DFT results

[RPBE ΔSCF on r2SCAN+rVV10 geometries] clean (100) surface of TiN, C atom (in C2H5; bonded to 2 H and C, and to Ti of the surface) of the adsorbed product of the step GaEt3 → GaEt2* + Et*, coverage 0.86 per nm² (remark: its lab check passed, but had no case like this; the product may have lower forms): C 1s core-level binding energy relative to E_F (calibrated against one experimental peak) = 283.27 eV
[PBEsol ΔSCF on r2SCAN+rVV10 geometries] α-cristobalite SiO2(101) with 4.9 Q³ silanols/nm², C atom (in C8H20HfN2; bonded to 2 H, N and C; C-N 1.45 Å, C-C 1.53 Å) of the adsorbed product of the step O-Hf(NEt2)3* + H → O-Hf(NEt2)2* + HNEt2 (earlier: Hf(NEt2)4 binds at O-H and loses NEt2 as HNEt2), coverage 0.61 per nm² (remark: its lab check passed, but had no case like this; the product may have lower forms): C 1s BE (vs. E_vac of the adsorbate-free surface, one-point calibration to experiment) = 291.03 eV
[PBEsol ΔSCF on r2SCAN+rVV10 geometries] AlN (10-10) face with all top aluminum sites singly occupied by NH2 and all top nitrogen sites singly occupied by hydrogen, C atom (in C3H10AlN2O; bonded to H, O and 2 C) of the adsorbed product of the step N-AlMe(OiPr)* + N2H4 → N-Al(OiPr)(NHNH2)* + CH4 (earlier: AlMe2(OiPr) monomer binds at N-H and loses Me as CH4), coverage 1.08 per nm² (remark: its lab check passed, but had no case like this; the product may have lower forms): C 1s BE (vs. E_vac of the adsorbate-free surface, one-point calibration to experiment) = 290.88 eV
[HSE06 ΔSCF on r2SCAN+rVV10 geometries] Si0.5Ge0.5(100)-(2×1), with one Cl on each dimer atom, C atom (in C2H4; bonded to 2 H and C, and to Ge of the surface) of reacted C2H4 (inserted into a surface Ge-Si bond), coverage 0.82 per nm² (remark: one random arrangement of the alloy; other products may be lower): C 1s BE (vs. E_vac of the adsorbate-free surface, one-point calibration to experiment) = 289.78 eV
[HSE06 ΔSCF on r2SCAN+rVV10 geometries] hydroxylated (001) surface of anatase TiO2 with 4.7 terminal OH groups per nm², C atom (in C12H30N3Ti; bonded to 2 H, N and C; one of 6 alike) of the adsorbed product of the step O-H* + Ti(NEt2)4 → O-Ti(NEt2)3* + HNEt2, coverage 0.78 per nm² (remark: its lab check passed, but had no case like this; the real surface's full reconstruction is left out; the product may have lower forms): C 1s BE (vs. E_vac of the adsorbate-free surface, one-point calibration to experiment) = 290.69 eV
[PBEsol ΔSCF on r2SCAN+rVV10 geometries] adsorbate-free Rh (111) facet, C atom (bonded to 2 H and 2 C) of intact adsorbed CpH, coverage 1.01 per nm² (remark: its lab check passed, but had no case like this): C 1s core-level binding energy relative to E_F (calibrated against one experimental peak) = 284.21 eV
[RPBE ΔSCF on r2SCAN+rVV10 geometries] uncovered, distorted (100) face of TaN in its cubic phase, C atom (bonded to 3 H and N; one of 2 alike) of intact adsorbed HNMe2, coverage 0.65 per nm² (remark: its lab check passed, but had no case like this; the thin slab distorts; the surface is metastable, as it has a lower form; the slab is probably too thin, so it may be 0.4 eV off): C 1s core-level binding energy relative to E_F (calibrated against one experimental peak) = 286.88 eV
[r2SCAN ΔSCF on r2SCAN+rVV10 geometries] bare Ru(0001), C atom (bonded to 3 H and C, and to Ru of the surface) of intact adsorbed Ru(acac)3, coverage 0.63 per nm² (remark: its lab check passed, but had no case like this; partly dissociated, with a bond stretched by over 18%): C 1s core-level binding energy relative to E_F (calibrated against one experimental peak) = 284.92 eV
[PBEsol ΔSCF on r2SCAN+rVV10 geometries] a-Al2O3 functionalized with OH at 7.2 groups/nm², C atom (in C12H31MoN4; bonded to 3 H and C; one of 6 alike) of reacted Mo(NtBu)2(NMe2)2 (turned into C12H31MoN4 (with H from the slab, on O)), coverage 0.45 per nm² (remark: its lab check passed, but had no case like this; one small patch, and a learned potential made the glass; the surface is metastable, as it has a lower form; other products may be lower): C 1s BE (vs. E_vac of the adsorbate-free surface, one-point calibration to experiment) = 290.38 eV
[PBEsol ΔSCF on r2SCAN+rVV10 geometries] bare Ta(110), C atom (in C14H17Ru; bonded to 2 C, and to 3 Ta of the surface) of reacted Ru(EtCp)2 (split into C14H17Ru (on Ta) and H (on Ta)), coverage 0.81 per nm² (remark: its lab check passed, but had no case like this; other products may be lower): C 1s core-level binding energy relative to E_F (calibrated against one experimental peak) = 284.17 eV
[r2SCAN ΔSCF on r2SCAN+rVV10 geometries] clean (110) surface of GaAs, C atom (bonded to 3 H and C; one of 3 alike) of intact adsorbed GaEt3, coverage 0.74 per nm² (remark: its lab check passed, but had no case like this; at best metastable, as a reacted form is lower): C 1s BE (vs. E_vac of the adsorbate-free surface, one-point calibration to experiment) = 289.12 eV
[PBEsol ΔSCF on r2SCAN+rVV10 geometries] adsorbate-free Pd (111) facet, C atom (bonded to 2 H, O and C) of intact adsorbed EtOH, coverage 0.95 per nm²: C 1s core-level binding energy relative to E_F (calibrated against one experimental peak) = 285.75 eV
[r2SCAN ΔSCF on r2SCAN+rVV10 geometries] a-InGaZnO4 functionalized with OH at 6.9 groups/nm², C atom (in C4H13N2OSn; bonded to 3 H and N; C-N 1.46 Å; one of 2 alike) of the adsorbed product of the step O-Sn(NMe2)3* + H2O → O-Sn(NMe2)2(OH)* + HNMe2 (earlier: Sn(NMe2)4 binds at O-H and loses NMe2 as HNMe2), coverage 0.86 per nm² (remark: its lab check passed, but had no case like this; one small patch, and a learned potential made the glass; the surface is metastable, as it has a lower form; the product may have lower forms): C 1s BE (vs. E_vac of the adsorbate-free surface, one-point calibration to experiment) = 289.64 eV
[HSE06 ΔSCF on r2SCAN+rVV10 geometries] clean β-Si3N4(0001) surface, C atom (bonded to 3 H and N; one of 8 alike) of intact adsorbed Zr(NMe2)4, coverage 0.67 per nm² (remark: its lab check passed, but had no case like this; the surface is metastable, as it has a lower form; partly dissociated, with a bond stretched by over 18%): C 1s BE (vs. E_vac of the adsorbate-free surface, one-point calibration to experiment) = 291.28 eV
[r2SCAN ΔSCF on r2SCAN+rVV10 geometries] p(2×2) asymmetric-dimer reconstruction of clean Ge(100), C atom (bonded to 2 H and 2 C; one of 2 alike) of intact adsorbed Ru(EtCp)2, coverage 0.78 per nm² (remark: its lab check passed, but had no case like this; partly dissociated, with a bond stretched by over 18%): C 1s BE (vs. E_vac of the adsorbate-free surface, one-point calibration to experiment) = 290.13 eV
[PBEsol ΔSCF on r2SCAN+rVV10 geometries] bare w-ZnO(10-10), C atom (in C2H5Zn; bonded to 2 H, C and Zn) of the adsorbed product of the step ZnEt2 → ZnEt* + Et*, coverage 0.75 per nm² (remark: its lab check passed, but had no case like this; the product may have lower forms): C 1s BE (vs. E_vac of the adsorbate-free surface, one-point calibration to experiment) = 289.36 eV
[RPBE ΔSCF on r2SCAN+rVV10 geometries] adsorbate-free Cu (110) facet, C atom (in C2H5; bonded to 2 H and C, and to 2 Cu of the surface) of the adsorbed product of the step ZnEt2 → ZnEt* + Et*, coverage 0.93 per nm² (remark: its lab check passed, but had no case like this; the product may have lower forms): C 1s core-level binding energy relative to E_F (calibrated against one experimental peak) = 283.53 eV
[HSE06 ΔSCF on r2SCAN+rVV10 geometries] ZrO2(-111) (monoclinic, hydroxylated, bridging OH at 4.5 nm⁻²), C atom (bonded to O and Co; one of 6 alike) of intact adsorbed dicobalt hexacarbonyl tert-butylacetylene, coverage 0.75 per nm² (remark: its lab check passed, but had no case like this; at best metastable, as a reacted form is lower; less sure, as electrons probably drifted into a level that the hole pulls down): C 1s BE (vs. E_vac of the adsorbate-free surface, one-point calibration to experiment) = 292.95 eV
[HSE06 ΔSCF on r2SCAN+rVV10 geometries] HfO2(001) (monoclinic, hydroxylated, bridging OH at 7.6 nm⁻²), C atom (bonded to 2 O and C) of intact adsorbed acetic acid, coverage 0.95 per nm² (remark: its lab check passed, but had no case like this; at best metastable, as a reacted form is lower; less sure, as electrons probably drifted into a level that the hole pulls down): C 1s BE (vs. E_vac of the adsorbate-free surface, one-point calibration to experiment) = 294.95 eV
[r2SCAN ΔSCF on r2SCAN+rVV10 geometries] bare 4H-SiC(11-20), surface C atom (bonded to 3 Si, and to Si of the adsorbate; level with the adsorbate-free surface's top heavy atom) beside reacted SiH2Cl2 (split into ClH2Si (on C and Si) and Cl (on Si)), coverage 0.93 per nm² (remark: its lab check passed, but had no case like this; other products may be lower): C 1s BE (vs. E_vac of the adsorbate-free surface, one-point calibration to experiment) = 288.83 eV, C 1s relative binding energy (substrate line set to zero) = 1.02 eV, C 1s CLS in the initial-state approximation, relative to the substrate peak = 0.91 eV, screening component of the substrate-referenced carbon 1s binding-energy shift = 0.11 eV
[PBEsol ΔSCF on r2SCAN+rVV10 geometries] clean (100) surface of MgO, C atom (bonded to 3 H and Si; one of 2 alike) of intact adsorbed SiMe2(NMe2)2, coverage 0.71 per nm² (remark: its lab check passed, but had no case like this): C 1s BE (vs. E_vac of the adsorbate-free surface, one-point calibration to experiment) = 289.48 eV
[r2SCAN ΔSCF on r2SCAN+rVV10 geometries] hydroxylated (111)-oriented slab of bixbyite Y2O3 with 3.1 bridged OH groups per nm², C atom (in C3H9Si; bonded to 3 H and Si; C-Si 1.87 Å; one of 2 alike) of reacted SiMe3Cl (split into C3H9Si (on O) and Cl (on Y)), coverage 0.52 per nm² (remark: its lab check passed, but had no case like this; other products may be lower): C 1s BE (vs. E_vac of the adsorbate-free surface, one-point calibration to experiment) = 288.21 eV
[PBEsol ΔSCF on r2SCAN+rVV10 geometries] Si(100)-(2×1):H,OH with one of each on every dimer and all OH along the same edge of the row, C atom (in a molecule with no bond to the surface; bonded to 2 H and 2 C; one of 2 alike) of intact adsorbed BuNH2, coverage 0.85 per nm² (remark: the surface is metastable, as it has a lower form): C 1s BE (vs. E_vac of the adsorbate-free surface, one-point calibration to experiment) = 289.53 eV
[RPBE ΔSCF on r2SCAN+rVV10 geometries] adsorbate-free Al (111) facet, C atom (bonded to 2 F and C, and to Al of the surface; one of 2 alike) of intact adsorbed hexafluorobutadiene, coverage 0.91 per nm² (remark: its lab check passed, but had no case like this; at best metastable, as a reacted form is lower): C 1s core-level binding energy relative to E_F (calibrated against one experimental peak) = 287.58 eV